DFT results

compound; theory; hole m*_cond at p = 10²⁰ cm⁻³ and 600 K [m₀]; thermopower at 600 K for hole doping of 10²⁰ cm⁻³ within the constant scattering time approximation [μV K⁻¹]; best-to-worst-axis S²σ ratio at 600 K, at the electron concentration that maximises the best-axis S²σ; peak σS² along the most favourable axis relative to σS² along the least favourable axis at equal p-type doping (600 K); complexity factor N_v*K* at an electron doping level of 10²⁰ cm⁻³ and T = 600 K; complexity factor (p-type, 10²⁰ carriers/cm³, 600 K)
wurtzite CuH; Boltzmann transport at a constant relaxation time (r2SCAN's bands fitted to HSE06's, with spin-orbit coupling); 0.47; 253; 9.6; 1.7; 3.5; 6.3